Q: What does optB88-vdW on rev-vdW-DF2 geometries give for an ordered monolayer of the thiol C11H24OS (R-SH → RS* + H*, R = 11-hydroxyundecyl, H* on a surface anion) on rutile TiO₂, clean (110) surface (Γ = 5.23 molecules nm⁻², 2/cell) (remark: not checked against measurements; sensitive to the slab's thickness; not every molecule is bonded to the surface; protons moved, so the layer isn't quite the equation's product)?
A: The reaction energy per molecule relative to the uncoated surface and gas-phase molecules (negative = favorable) is -2.04 eV.

Task: estimate the r2SCAN+rVV10 on rev-vdW-DF2 geometries result for an ordered monolayer of the phosphonic acid C11H25O3P (R-PO(OH)2 → RPO3H* + ½ H2, R = undecyl) on clean Pt(111) (Γ = 3.75 molecules nm⁻², 1/cell) (remark: not checked against measurements).
Answer: reaction energy per molecule relative to the uncoated surface and gas-phase molecules (negative = favorable) -1.91 eV and work function Φ of the uncoated substrate 5.84 eV

Q: What does rev-vdW-DF2 give for an ordered monolayer of the thiol C18H38S (R-SH → RS* + ½ H2, R = octadecyl) on clean Ta(110) (Γ = 3.72 molecules nm⁻², 2/cell) (remark: not checked against measurements)?
A: The reaction energy per molecule relative to the uncoated surface and gas-phase molecules (negative = favorable) is -4.30 eV, the monolayer formation energy per unit area from the uncoated surface and the gas (negative if favourable) is -16.0 eV/nm² and the work function Φ of the uncoated substrate is 4.99 eV.

Q: What does BEEF-vdW on rev-vdW-DF2 geometries give for an ordered monolayer of the carboxylic acid C7H5F9O2 (R-COOH → RCOO* + ½ H2, R = 1H,1H,2H,2H-perfluorohexyl) on bare RuAl(110) (2.28 molecules per nm², 2 per cell) (remark: not checked against measurements; r2SCAN+rVV10's magnetism here may be an artefact)?
A: The reaction energy per molecule relative to the uncoated surface and gas-phase molecules (negative = favorable) is -1.42 eV and the work function Φ of the uncoated substrate is 4.92 eV.

Task: estimate the BEEF-vdW on rev-vdW-DF2 geometries result for an ordered monolayer of the alkyne C12H5F17 (R-C≡CH → RCC* + ½ H2, R = 1H,1H,2H,2H-perfluorodecyl) on clean Co(0001) (Γ = 3.17 molecules nm⁻², 1/cell) (remark: not checked against measurements).
Answer: reaction energy per molecule relative to the uncoated surface and gas-phase molecules (negative = favorable) -2.19 eV and work function Φ of the uncoated substrate 5.14 eV

Q: What does optB88-vdW on rev-vdW-DF2 geometries give for an ordered monolayer of the alcohol C18H38O (R-OH → RO* + H*, R = octadecyl, H* on a surface anion) on uncoated wurtzite-phase ZnO (101̄0) (Γ = 3.98 molecules nm⁻², 2/cell) (remark: not checked against measurements; protons moved, so the layer isn't quite the equation's product)?
A: The reaction energy per molecule relative to the uncoated surface and gas-phase molecules (negative = favorable) is -3.51 eV.

Task: estimate the optB88-vdW on rev-vdW-DF2 geometries result for an ordered monolayer of the phosphonic acid C6H7O3P (R-PO(OH)2 → RPO3H* + ½ H2, R = phenyl) on clean Ir(111) (Γ = 4.49 molecules nm⁻², 2/cell) (remark: not checked against measurements; a thicker slab probably binds a little more strongly).
Answer: reaction energy per molecule relative to the uncoated surface and gas-phase molecules (negative = favorable) -1.81 eV

Task: estimate the r2SCAN+rVV10 on rev-vdW-DF2 geometries result for an ordered monolayer of the sulfonic acid C10H5F17O3S (R-SO3H → RSO3* + H*, R = 1H,1H,2H,2H-perfluorodecyl, H* on a surface anion) on clean AlN(101̄0) surface (Γ = 2.59 molecules nm⁻², 2/cell) (remark: not checked against measurements).
Answer: reaction energy per molecule relative to the uncoated surface and gas-phase molecules (negative = favorable) -6.03 eV

Q: What does BEEF-vdW on rev-vdW-DF2 geometries give for an ordered monolayer of the phosphonic acid C11H23O3P (R-PO(OH)2 → RPO3H* + H*, R = undec-10-enyl, H* on a surface anion) on clean GaN(101̄0) surface (Γ = 2.43 molecules nm⁻², 2/cell) (remark: not checked against measurements; protons moved, so the layer isn't quite the equation's product)?
A: The reaction energy per molecule relative to the uncoated surface and gas-phase molecules (negative = favorable) is -5.33 eV.

Task: estimate the optB88-vdW on rev-vdW-DF2 geometries result for an ordered monolayer of the aminosilane C8H21NSi (O-H* + R-SiMe2(NMe2) → O-SiMe2R* + HNMe2, R = butyl) on Si(111), with one OH on each top Si atom (Γ = 2.23 molecules nm⁻², 2/cell) (remark: not checked against measurements).
Answer: reaction energy per molecule relative to the uncoated surface and gas-phase molecules (negative = favorable) -1.27 eV

Task: estimate the r2SCAN+rVV10 on rev-vdW-DF2 geometries result for an ordered monolayer of the phosphonic acid C2H7O3P (R-PO(OH)2 → RPO3H* + ½ H2, R = ethyl) on clean Al(111) (Γ = 4.84 molecules nm⁻², 1/cell) (remark: not checked against measurements; a thicker slab binds a little more weakly).
Answer: reaction energy per molecule relative to the uncoated surface and gas-phase molecules (negative = favorable) -2.57 eV

Q: What does r2SCAN+rVV10 on rev-vdW-DF2 geometries give for an ordered monolayer of the phosphonic acid C8H19O3P (R-PO(OH)2 → RPO3H* + ½ H2, R = octyl) on bare CoSi2(111), ending in a Si-Co-Si trilayer (Γ = 4.1 molecules nm⁻², 2/cell) (remark: not checked against measurements; a packing that reacted further is lower, so the layer may not last; a proton has passed between the heads, so the equation gives their average form; includes a rearrangement of the surface)?
A: The reaction energy per molecule relative to the uncoated surface and gas-phase molecules (negative = favorable) is -2.88 eV.

Task: estimate the BEEF-vdW on rev-vdW-DF2 geometries result for an ordered monolayer of the amine C8H19N (R-NH2 → RNH2*, R = octyl) on pristine m-ZrO₂(001) (Γ = 2.48 molecules nm⁻², 2/cell) (remark: not checked against measurements; the surface may rebuild to a lower form; includes a rearrangement of the surface).
Answer: reaction energy per molecule relative to the uncoated surface and gas-phase molecules (negative = favorable) -1.65 eV

Task: estimate the r2SCAN+rVV10 on rev-vdW-DF2 geometries result for an ordered monolayer of the amine C4H11N (R-NH2 → RNH2*, R = butyl) on rutile GeO₂, clean (110) surface (Γ = 3.74 molecules nm⁻², 2/cell) (remark: not checked against measurements; sensitive to the slab's thickness).
Answer: reaction energy per molecule relative to the uncoated surface and gas-phase molecules (negative = favorable) -2.01 eV

Q: What does optB88-vdW on rev-vdW-DF2 geometries give for an ordered monolayer of the carboxylic acid C12H25NO2 (R-COOH → RCOO* + ½ H2, R = 11-aminoundecyl) on clean Ni(111) (Γ = 4.81 molecules nm⁻², 1/cell) (remark: not checked against measurements)?
A: The reaction energy per molecule relative to the uncoated surface and gas-phase molecules (negative = favorable) is -2.38 eV.

Task: estimate the BEEF-vdW on rev-vdW-DF2 geometries result for an ordered monolayer of the amine C12H27N (R-NH2 → RNH2*, R = dodecyl) on bare Pd(111) (5.09 molecules per nm², 1 per cell) (remark: not checked against measurements; r2SCAN+rVV10's magnetism here may be an artefact).
Answer: reaction energy per molecule relative to the uncoated surface and gas-phase molecules (negative = favorable) -0.98 eV and work function Φ of the uncoated substrate 5.48 eV